Computed values

r2SCAN+SOC run on Na3GaH2P2O9 (#12), electrons in the conduction band finished: highest power factor over relaxation time (300 K) = 2.9 ×10¹⁰ W/(m K² s), highest power factor over relaxation time (600 K) = 8.1 ×10¹⁰ W/(m K² s), highest power factor over relaxation time (900 K) = 15 ×10¹⁰ W/(m K² s)
HSE06+SOC run on ZrW2O8 (P-3m1), electrons finished: highest power factor over relaxation time (300 K) = 9.4 ×10¹⁰ W/(m K² s), highest power factor over relaxation time (600 K) = 28 ×10¹⁰ W/(m K² s), highest power factor over relaxation time (900 K) = 46 ×10¹⁰ W/(m K² s)
r2SCAN+SOC run on CaAgP3O9 (P-1), electrons finished: highest power factor over relaxation time (300 K) = 3.2 ×10¹⁰ W/(m K² s), highest power factor over relaxation time (600 K) = 8.6 ×10¹⁰ W/(m K² s), highest power factor over relaxation time (900 K) = 15 ×10¹⁰ W/(m K² s)
r2SCAN+SOC run on Cs2MgFeC6N6 (#225), hole carriers finished: highest power factor over relaxation time (300 K) = 19 ×10¹⁰ W/(m K² s), highest power factor over relaxation time (600 K) = 25 ×10¹⁰ W/(m K² s), highest power factor over relaxation time (900 K) = 24 ×10¹⁰ W/(m K² s)